First-principles data

One impact of a neutral 14 eV Ar atom on graphite(0001) surface (incident at 45° from the normal, on a line that passes 1.90 Å from C at the top and 1.47 Å from C at the top, slab at 0 K) was studied in r2SCAN molecular dynamics (remark: one trajectory, not a mean), where its greatest depth of the Ar (below the host's highest atom, negative above it) equals -1.61 Å, its closest approach of the projectile to any C atom equals 2.08 Å and its greatest recoil energy of any of the slab's C atoms equals 1.32 eV.

the CH2CH* + O* → C2H2* + OH* step on the (10-15) surface of Ru was studied in optB88-vdW//rev-vdW-DF2 (remark: not checked against measurements), where its reaction energy (each species adsorbed separately) equals -0.23 eV.

Within r2SCAN+rVV10, a single molybdenum adatom on the silicon (100)-(2×1) surface with one hydrogen atom bonded to every dimer atom (remark: this method missed its lab check on metal adatoms; the adatom is metastable, as it's lower once it enters or rearranges the surface; it lies within the top layers, so is no ordinary adatom) is found to have an adsorption energy from the free atom (negative if bound) of -2.638 eV.

Within ωB97M-V//ωB97X-D3(BJ), the gas-phase dissociative ionization e⁻ + CF3OCF=CF2 → CF3OCCF2 + F⁺ + 2 e⁻ (parent molecule: perfluoro(methyl vinyl ether)) is found to have a thermochemical threshold energy at 0 K of 22.74 eV.

Within ωB97M-V//r2SCAN+rVV10, the reaction OH* + phenol → OPh* + H2O on methylated amorphous SiO2 with 2.8 Si-CH3/nm² and 1.4 OH/nm² (model of SiOCH) (1.45 nm² cell) (remark: not checked against measurements; one patch of a glass that a learned potential made; the slab may have a lower form) is found to have a reaction energy (from the separated reactants to the adsorbed products) of -0.67 eV, a reaction energy (from the separated reactants to the separated products) of -0.38 eV and a desorption energy of the gaseous product of 0.29 eV.

Within r2SCAN+rVV10, AsH3/(2×1)-O/W(110) with half a monolayer of threefold-site O (coverage 0.88 per nm², reacted: split into AsH2 (on W) and H (on W), 1 As-H bond opened) (remark: not checked against measurements; other products may be lower) is found to have a reactive adsorption energy from the gas (negative if exothermic) of -1.79 eV.

The reaction O-[C6H11]* + MoCl5 → O-MoCl4* + [C6H11]Cl at a full inhibitor layer of 3-hexyne (bound by hexyne + H* → C6H11*; 2.7 per nm²), less one molecule per cell, on a-TiO2 slab with 4.1 surface OH per nm² (1.46 nm² cell) was studied in r2SCAN+rVV10 (remark: not checked against measurements; one patch of a glass that a learned potential made; the separated products may be too high), where its reaction energy (from the separated reactants to the separated products) equals -0.62 eV.

Within LAK on r2SCAN geometries, an O atom (bonded to 4 In; 2.96 Å from the defect) at an O vacancy holding two H (charge 0; as two H on metals; the missing O was bonded to 3 In; nearest metals In at 2.0 Å, In at 2.2 Å, In at 2.5 Å, Zn at 2.6 Å and In at 3.6 Å) in In-Ga-Zn oxide (amorphous, 3:1:1 metal atomic ratio) (remark: such values missed their lab check; a learned potential made the glass) is found to have a quadrupole coupling C_Q of ¹⁷O of -2.16 MHz.